DFT results

r2SCAN ΔSCF on r2SCAN+rVV10 geometries run on bare (0001) β-Si3N4, N atom (in C6H18N3Ti; bonded to 2 C and Ti, and to Si of the surface; one of 2 alike) of reacted Ti(NMe2)4 (split into C6H18N3Ti (on N and Si) and C2H6N (on Si)), surface coverage 0.67 nm⁻² (remark: not checked against measurements; the surface is metastable, as it has a lower form; other products may be lower) finished: N 1s binding energy shift relative to N bonded to 2 C and Ti in gas-phase TDMAT = 1.63 eV, initial-state part of the N 1s shift (relative to N bonded to 2 C and Ti in gaseous Ti(NMe2)4) = 2.55 eV, final-state (screening) part of the N 1s shift (relative to N bonded to 2 C and Ti in gaseous Ti(NMe2)4) = -0.92 eV